crystal  space group  case  theory  remark  result
V_O + 2H defect close to the Si4O5N2/Si(001) interface  -  a-Si4O5N2 side of interface 1, d = 1.5 Å  DFT (r2SCAN)  one site in one model; a metastable level in HSE06; the passivant doesn't stay bonded at the defect; its depth differs with its charge; the same calculation in HSE06 missed its lab check  transition level above valence band of Si (+2/+1) 0.48 eV
hydroxylated α-cristobalite SiO2(101) (single silanols, 4.9 OH/nm²)  -  gain peak (mostly the symmetric C-H stretch of CH2 bonded to two C) in the infrared difference spectrum (after less before, reacting groups only, field normal to the surface, 20 cm-1 line width) of the step Ru(chd)(CO)3 → Ru(chd)(CO)2* + CO (chd = 1,3-cyclohexadiene), lateral cell size 1.6 nm²  r²SCAN+rVV10  such values missed their lab check in r2SCAN+rVV10; the product may have lower forms  harmonic wavenumber 2999 cm-1
phosphosilicate glass with one P to eight Si (modelled as Si32P4O74)  -  reaction P-O + HBr → P-Br + H-O of one molecule with one P-O bond, at one 1.56 Å bond picked as typical, with the attacked P bonded to 4 O, and the leaving O to 1 P and 1 Si at an angle of 127° to the bond, in the product  r²SCAN+rVV10  the glass is a bond-switching model  distance from the attacked P to the leaving O 3.13 Å; distance from the attacked P to the molecule's Br 2.19 Å; distance from the molecule's Br to the transferred H 5.41 Å; distance from the leaving O to the transferred H 0.97 Å
OsAl  Pm-3m  Pt on Os's site, rich limits set by the pure elements or spontaneous vacancies, ignoring other compounds  RPBE on r²SCAN geometries  not checked against measurements  solution energy (Os-rich, Pt from bulk Pt) -1.55 eV; solution energy (Al-rich, Pt from bulk Pt) -2.28 eV
alpha-aluminum(III) oxide  -  complex of N substituting for O and Cu at an interstitial site, charge +2, spin 1, about C1 symmetry, nucleus: O with 4 Al at 1.90 to 2.08 Å and 1 Cu at 2.01 Å, 2.01 Å from the atom with the most spin  hybrid DFT (HSE06)  -  net p spin on the atom (in its PAW sphere) 0.040 electrons
amorphous InGaO_x (In/Ga = 1/1)  -  Ga atom (bonded to 4 O; 3.42 Å from the defect) at an O vacancy (charge +2; the missing O was bonded to 1 In and 2 Ga; nearest metals Ga at 1.8 Å, Ga at 2.3 Å, In at 2.5 Å, In at 3.1 Å and In at 3.4 Å)  DFT (r2SCAN)  such values missed their lab check; a learned potential made the glass  quadrupole coupling C_Q of ⁷¹Ga 16.3 MHz; field-gradient asymmetry η 0.49
amorphous Ga-Zn oxide (Ga:Zn = 2:1)  -  Zn atom (bonded to 4 O at 1.83 to 2.49 Å), defect-free, quenched sample 7  DFT (r2SCAN)  such values missed their lab check; a learned potential made the glass  quadrupole coupling C_Q of ⁶⁷Zn 48.6 MHz; field-gradient asymmetry η 0.75
rutile (titanium(IV) oxide)  -  Au substituting for Ti, spin magnetic moments of 1 and 0 μB in charge states -2 and -3, respectively, metastable in charge state -2  DD-r²SCAN  depends on the cell's size; a lower state was found; such values missed their lab check  vertical emission energy if radiative (electron capture at charge -2) 0.28 eV; vertical photoionization energy (electron release from charge -3) 1.62 eV
2H-tungsten(IV) sulfide  P63/mmc  complex of a S monovacancy and a W monovacancy, 2H polytype, at the measured lattice, charge -2, atom: S with 2 W at 2.34 to 2.38 Å, 2.4 Å from the defect  PBEsol ΔSCF on r²SCAN geometries  such values missed their lab check, which had only other elements; the ground state's spin is unsure  core-level S 2p binding-energy shift (relative to the perfect crystal) -2.01 eV
exchange reaction MoH2Cl3(g) + BH3(g) → MoH3Cl2(g) + BH2Cl(g)  -  -  PW6B95-D3(BJ)//ωB97X-D3(BJ)  not checked against measurements  reaction enthalpy at 298 K 2.9 kJ/mol
SiH3CH3 on Co/Si-terminated CoSi(100) with 13.7 preadsorbed Si atoms per nm²  -  simulation cell of 1.17 nm² in the surface plane  RPBE//rev-vdW-DF2  the same calculation in rev-vdW-DF2 missed its lab check on clean surfaces  adsorption energy (negative if bound) 0.19 eV
diamond cubic elemental silicon  Fd-3m  complex of a substitutional S impurity and Ni at an interstitial site, charge +1, spin 1/2, about C1 symmetry, nucleus: Si with 4 Si at 2.34 to 2.36 Å, 7.01 Å from the atom with the most spin  PBEsol on HSE06 geometries  -  net spin on the atom (in its Voronoi cell) 0.007 electrons